Calculated properties

When tetragonal Mn1 Zn1 Zr2 [P4/mmm] is calculated with PET-OMat-S (machine-learned potential), the elastic constant C44 is 61.73 GPa, the Poisson's ratio (Hill average) is 0.334, the longitudinal speed of sound in a polycrystal is 5.123 km/s, the transverse speed of sound in a polycrystal is 2.555 km/s and the elastic Debye temperature is 329.7 K.
We ran SevenNet-l3i5 (machine-learned potential) on Re3P [I-4] and found that its elastic constant C44 is 13.58 GPa, its Poisson's ratio (Hill average) is 0.446, its longitudinal speed of sound in a polycrystal is 4.170 km/s, its transverse speed of sound in a polycrystal is 1.300 km/s and its elastic Debye temperature is 182.5 K.